DFT results

crystal  system  method  remark  result
regular Si atom (as a self-trapping site) near the interface of La-doped HfO2/SiO2 on Si(001)  depth 2.0 Å in a-SiO2 from interface 4, the lower face of Si(001), with 4 O nearest neighbours  HSE  one site in one model  total spin moment in charge state 0 0.00 μ_B
a CuInP2S6-type monolayer of CuBiP2Se6  in a form with the mobile ion in the middle plane, moved towards the other metal, on the polar form's lattice  r²SCAN  not checked against measurements  relative energy with respect to the polar structure 56.76 meV per 10-atom cell